{"formula": "3R-molybdenum diselenide", "case": "carriers: electrons", "xc": "PBEsol, with HSE06's band energies", "abs(S) at ne = 10¹⁸ cm⁻³ (same model) [μV K⁻¹]": 470, "m*_DOS (electrons, HSE06 bands) [m0]": 1.40}
{"formula": "r-boron monosulfide", "sg": "R-3m, No. 166", "case": "carriers: electrons", "xc": "PBEsol, with HSE06's band energies", "abs(S) at ne = 10¹⁸ cm⁻³ (same model) [μV K⁻¹]": 600, "m*_DOS (electrons, HSE06 bands) [m0]": 3.40}